N/ScSi(010) (adatom layer, Sc/Si-terminated surface, c < a < b), supercell area of 1.16 nm² | rev-vdW-DF2 (remark: the surface itself rearranges) | φ (coverage 14.6 nm⁻²) 3.63 eV | average Bader charge per adsorbate at a coverage of 14.6 nm⁻² -2.08 e | φ (coverage 15.5 nm⁻²) 3.26 eV | average Bader charge per adsorbate at a coverage of 15.5 nm⁻² -2.07 e
free-standing α-Al₂O₃(01-12) thin film (corundum, R-3c, 8 cation layers), hkl relative to a 4.8 Å × 4.8 Å × 13.0 Å cell, unpassivated | LDA on r2SCAN+rVV10 geometries (remark: not checked against measurements) | surface formation energy (mean of both faces) 2.03 J m⁻² | energy relative to the bulk α (corundum, R-3c) phase 385.7 meV per cation | magnitude of the vacuum-level offset between the two faces 0.00 eV
amorphous Ga2O3, O atom (bonded to 4 Ga; 3.17 Å from the defect) at an O vacancy (charge 0; the missing O was bonded to 3 Ga; nearest metals Ga at 1.5 Å, Ga at 1.7 Å, Ga at 2.0 Å, Ga at 2.8 Å and Ga at 3.1 Å) | r2SCAN meta-GGA (remark: not checked against measurements; a learned potential made the glass; with the core hole its sign may differ) | initial-state O 1s core-level binding energy shift relative to the O average in the defect-free film 0.10 eV | ΔE_B(O 1s, initial state) with respect to the same site in the defect-free cell -0.20 eV
bare Mo(110) slab, Mo(CO)6 adsorbed on a full inhibitor layer of CF3COOH (bound by CF3COOH → C2OF3* + O* + ½ H2; 3.9 per nm²), less one molecule per cell,, surface cell area 1.54 nm² | r2SCAN+rVV10 (remark: not checked against measurements) | molecular E_ads, negative for exothermic adsorption -0.84 eV
non-crystalline InGaZnO₄ formed by cooling at 270 kelvin per picosecond, In atom (bonded to 5 O; to 6 O without the defect; 2.70 Å from the defect) at interstitial H (charge +1; as a hydroxyl; nearest metals Zn at 2.4 Å, Zn at 2.5 Å, Zn at 2.6 Å, Ga at 2.6 Å and In at 2.6 Å) | r2SCAN meta-GGA (remark: not checked against measurements; a learned potential made the glass; without the cell's charged background, about 0.2 eV higher per unit of positive charge; with the core hole its sign may differ) | initial-state In 1s core-level binding energy shift relative to the In average in the defect-free film 0.21 eV | ΔE_B(In 1s, initial state) with respect to the same site in the defect-free cell 0.26 eV
reaction Ti(C₂H₅)(CH₃)Cl₂* → Ti(CH₃)Cl₂* + C₂H₅* on Al-terminated γ-TiAl(110) | rev-vdW-DF2 (remark: this method missed its lab check) | reaction barrier measured from the adsorbed reactant 0.69 eV
the gas-phase dissociative ionization e⁻ + SiH2(OH) → SiH(OH)⁺ + H + 2 e⁻ | r2SCAN-D4//ωB97X-D3(BJ) (remark: not checked against measurements) | thermodynamic threshold (T = 0 K) 11.08 eV
first transition state in the aqueous oxidation of the Si-Si bond of Si(SiH3)(OH)2-SiH3 (a cluster model of silicon) by H2O2 with HCl, 3 further explicit waters, etchant at 1 mol/L, its parts already together, multistep oxidation; at this point: Si-O forms and H transfer | B3LYP-D4/C-PCM | Si–Si distance to the leaving group 2.355 angstrom | magnitude of the imaginary wavenumber 405 1/cm | d(Si–O) of the forming bond 1.915 angstrom | angle between the incoming and leaving groups at the reaction center 91 °